Calculated properties

When interstitial bromine diffusion in titanium monoaluminide (space group P4/mmm) (top of the 3D migration barrier, Br in a 3Al+3Ti environment, host Al/Ti off-lattice) is calculated with DFT (r2SCAN) (remark: run without spin, though r2SCAN would give the crystal moments), the vibrational energy ħω of Br in the fixed host (lower of two modes across the path) is 20 meV and the vibrational energy ħω of Br in the fixed host (higher of two modes across the path) is 39 meV.